DFT results

1. orthorhombic MoPd2(100) (Cmcm, #63), thickness t = 12.3 Å: DFT-r2SCAN surface energy 2.35 J/m²
2. monoclinic Ba2NbN3(001) (C2/c, #15), thickness t = 19.7 Å: DFT-PBEsol surface energy 0.69 J/m²